Simulation summary

Calculations on a free-standing (101) film of 5 cation layers cut from tetragonal (P42/nmc) Hf0.5Zr0.5O2 (indexed on a 3.6 × 3.6 × 5.2 Å cell, Hf and Zr in alternate planes, in-plane lattice relaxed, with areas as cut, bare) with r²SCAN+rVV10 (remark: not checked against measurements) yield a mean cation Bader charge QB in cation layer 1 from the higher-vacuum-level side of 2.68 e, a mean cation Bader charge QB in cation layer 2 from the higher-vacuum-level side of 2.68 e, a mean cation Bader charge QB in cation layer 3 from the higher-vacuum-level side of 2.68 e, a mean cation Bader charge QB in cation layer 4 from the higher-vacuum-level side of 2.68 e and a mean cation Bader charge QB in cation layer 5 from the higher-vacuum-level side of 2.68 e.

With r²SCAN+rVV10, we obtain for an unsupported 8-cation-layer ZrO2 (-101) slab cleaved from the monoclinic P21/c phase (clean surface, 1×2 supercell) (remark: not checked against measurements) a mean cation Bader charge QB in cation layer 1 from the surface, averaged over the upper and lower faces of 2.59 e, a mean cation Bader charge QB in cation layer 2 from the surface, averaged over the upper and lower faces of 2.66 e, a mean cation Bader charge QB in cation layer 3 from the surface, averaged over the upper and lower faces of 2.67 e and a mean cation Bader charge QB in cation layer 4 from the surface, averaged over the upper and lower faces of 2.68 e.

Calculations on a freestanding HfO2 membrane with (100) faces and 6 cation layers, derived from the antipolar orthorhombic Pbca polymorph (orientation given for a 10.0 × 5.2 × 5.0 Å bulk cell, each surface with 2 NH in place of 2 O per 26 Å²) with r²SCAN+rVV10 (remark: not checked against measurements) yield a mean cation Bader charge QB in cation layer 1 from the surface, averaged over the upper and lower faces of 2.50 e, a mean cation Bader charge QB in cation layer 2 from the surface, averaged over the upper and lower faces of 2.61 e and a mean cation Bader charge QB in cation layer 3 from the surface, averaged over the upper and lower faces of 2.66 e.

Calculations on a free-standing (11-20) film of 10 cation layers cut from wurtzite (P63mc) AlN (with 3 H2O taken up on each face per 27 Å² cell) with r²SCAN+rVV10 (remark: not checked against measurements) yield a mean cation Bader charge QB in cation layer 1 from the surface, averaged over the upper and lower faces of 2.46 e, a mean cation Bader charge QB in cation layer 2 from the surface, averaged over the upper and lower faces of 2.44 e, a mean cation Bader charge QB in cation layer 3 from the surface, averaged over the upper and lower faces of 2.42 e, a mean cation Bader charge QB in cation layer 4 from the surface, averaged over the upper and lower faces of 2.42 e and a mean cation Bader charge QB in cation layer 5 from the surface, averaged over the upper and lower faces of 2.42 e.

Calculations on a free-standing rutile (P42/mnm) GeO2(110) slab with 3 cation layers (no adsorbates) with r²SCAN+rVV10 (remark: not checked against measurements) yield a mean cation Bader charge QB in cation layer 1 from the surface, averaged over the upper and lower faces of 2.51 e and a mean cation Bader charge QB in cation layer 2 from the surface, averaged over the upper and lower faces of 2.59 e.

With r²SCAN+rVV10, we obtain for a free-standing (001) film of 10 cation layers cut from rutile (P42/mnm) TiO2 (2×2 cell, with 4 × (O replaced by NH) on each face per 84 Å² cell) (remark: not checked against measurements) a mean cation Bader charge QB in cation layer 1 from the surface, averaged over the upper and lower faces of 2.16 e, a mean cation Bader charge QB in cation layer 2 from the surface, averaged over the upper and lower faces of 2.27 e, a mean cation Bader charge QB in cation layer 3 from the surface, averaged over the upper and lower faces of 2.33 e, a mean cation Bader charge QB in cation layer 4 from the surface, averaged over the upper and lower faces of 2.34 e and a mean cation Bader charge QB in cation layer 5 from the surface, averaged over the upper and lower faces of 2.36 e.

Calculations on a free-standing (0001) film of 8 cation layers cut from α (corundum, R-3c) Al2O3 (indexed on a 4.8 × 4.8 × 13.0 Å cell, with 1 NH3 taken up on each face per 20 Å² cell) with r²SCAN+rVV10 (remark: not checked against measurements) yield a mean cation Bader charge QB in cation layer 1 from the surface, averaged over the upper and lower faces of 2.49 e, a mean cation Bader charge QB in cation layer 2 from the surface, averaged over the upper and lower faces of 2.52 e, a mean cation Bader charge QB in cation layer 3 from the surface, averaged over the upper and lower faces of 2.52 e and a mean cation Bader charge QB in cation layer 4 from the surface, averaged over the upper and lower faces of 2.52 e.

With r²SCAN+rVV10, we obtain for a free-standing (10-10) film of 6 cation layers cut from wurtzite (P63mc) ZnO (2×1 cell, with 2 × (O replaced by NH) on each face per 34 Å² cell) (remark: not checked against measurements) a mean cation Bader charge QB in cation layer 1 from the surface, averaged over the upper and lower faces of 1.16 e, a mean cation Bader charge QB in cation layer 2 from the surface, averaged over the upper and lower faces of 1.26 e and a mean cation Bader charge QB in cation layer 3 from the surface, averaged over the upper and lower faces of 1.27 e.

With r²SCAN+rVV10, we obtain for a free-standing (001) film of 6 cation layers cut from β (C2/m) Ga2O3 (indexed on a 12.2 × 3.0 × 5.8 Å cell, 2×1 cell, with 2 H2O taken up on each face per 37 Å² cell) (remark: not checked against measurements) a mean cation Bader charge QB in cation layer 1 from the surface, averaged over the upper and lower faces of 1.96 e, a mean cation Bader charge QB in cation layer 2 from the surface, averaged over the upper and lower faces of 1.96 e and a mean cation Bader charge QB in cation layer 3 from the surface, averaged over the upper and lower faces of 1.96 e.

Calculations on a free-standing (0001) film of 4 cation layers cut from hexagonal (P-3m1) La2O3 (3.9 × 3.9 × 6.1 Å cell setting, bare surfaces, lateral lattice parameters relaxed, areas from the unrelaxed slab) with r²SCAN+rVV10 (remark: not checked against measurements) yield a mean cation Bader charge QB in cation layer 1 from the surface, averaged over the upper and lower faces of 2.07 e and a mean cation Bader charge QB in cation layer 2 from the surface, averaged over the upper and lower faces of 2.07 e.